First-principles data

LDA predicts that nickeline (NiAs) has a density of states within about 0.4 eV of the Fermi level of 0.581 states/eV per atom.
rev-vdW-DF2 predicts that a substitutional antimony impurity at the tin site in ordered Sn0.125Ge0.625Si0.25 in P3m1 (1 in 4) has a density of states within about 0.4 eV of the Fermi level of 0.191 states/eV per atom.
r2SCAN+rVV10 gives Al2InGaN3As in Amm2 (remark: doubtful: the k-mesh, or the interpolation on it, may be too coarse) a density of states within about 0.4 eV of the Fermi level of 0.071 states/eV per atom.
RPBE predicts that a substitutional gold impurity at the rhodium site in RuRhAl2 in P4/mmm (12.5% Au) has a density of states within about 0.4 eV of the Fermi level of 0.334 states/eV per atom.
r²SCAN gives TaMo2N3 in R32 a density of states within about 0.4 eV of the Fermi level of 0.492 states/eV per atom and an energy of mixing from MoN and TaN in the P-6m2 structure of -2.979 meV/atom.
r²SCAN gives a substitutional iron impurity at the copper site in TiCuAl4 in Cmmm (1 in 4) a density of states within about 0.4 eV of the Fermi level of 0.431 states/eV per atom.
PBEsol gives a substitutional calcium impurity at the neodymium site in NdMn2Si2 in I4/mmm (1 in 5) a density of states within about 0.4 eV of the Fermi level of 1.560 states/eV per atom, a spin polarisation near the Fermi level of 48.94 %, a net spin moment of the cell of 30.34 μB and a largest spin moment on one atom of 2.874 μB.
PBE+D3(BJ) gives a substitutional nitrogen impurity at the sulfur site (next to 3 Nb) in NbSnS2Se2 in P3m1 (1 in 8) a density of states within about 0.4 eV of the Fermi level of 0.327 states/eV per atom.
WC gives a freestanding sheet of TaS2 (remark: doubtful) a density of states within about 0.4 eV of the Fermi level of 0.606 states/eV per atom.
PBE gives ZrVP in Pnma a density of states within about 0.4 eV of the Fermi level of 0.511 states/eV per atom.
r²SCAN gives TiW2HfSi4 in Pmm2 a density of states within about 0.4 eV of the Fermi level of 0.460 states/eV per atom.
PBEsol gives ZrHfN2 in P4/mmm a density of states within about 0.4 eV of the Fermi level of 0.301 states/eV per atom.
r²SCAN gives a neutral Ba vacancy in ThCr2Si2-type BaPd2As2 in I4/mmm (25-atom cell) a density of states within about 0.4 eV of the Fermi level of 0.535 states/eV per atom.
PBE predicts that Sb substituting for Nb in NbO in Pm-3m (1 in 12) has a density of states within about 0.4 eV of the Fermi level of 0.386 states/eV per atom.
rSCAN gives pyrite-type PdSe2 a density of states within about 0.4 eV of the Fermi level of 0.548 states/eV per atom.
rev-vdW-DF2 gives O substituting for N in TaNbCN in P3m1 (under -0.5% of biaxial strain in the (0001) plane, 11.1% O) a density of states within about 0.4 eV of the Fermi level of 0.379 states/eV per atom.